Computed values

AmOBr, sheet, both in-plane lattice constants changed by +2.25% by HSE06 → magnetization M 2.00 μB per atom
Co2Ni2CuRu2 (space group #6) by PBEsol → average DOS within approximately ±0.4 eV of the Fermi level 1.341 states/eV per atom, near-EF spin polarization -1.48 %, maximum spin magnetic moment on a single atom 1.694 μ_B